r2SCAN meta-GGA gives the (11-20) surface of IrNiSi4 (R-3m) (7.8 Å film) an electron work function of 5.1 eV.